HISS run on H_i near the interfaces of HfO2 with a SiO2 interlayer on Si(110), 1.2 Å into the Si from interface 1, the upper (110) face of Si against SiO2, bonded to 1 O at charge +1, bonded to 1 Si at charge -1 (remark: one site in one model; a metastable level in HSE06; its depth differs with its charge; the same calculation in HSE06 missed its lab check) finished: (+1/0) charge transition level above the Si VBM = 1.06 eV, (0/-1) charge transition level above the Si VBM = 1.14 eV
DFT-r2SCAN run on vacancy on an O site with F incorporated, near the interface of SiO2 on Si(001) (structure model 3), 5.6 Å into the a-SiO2 from interface 1 (remark: one site in one model; the same calculation in HSE06 missed its lab check) finished: (+1/0) charge transition level above the Si VBM = 0.72 eV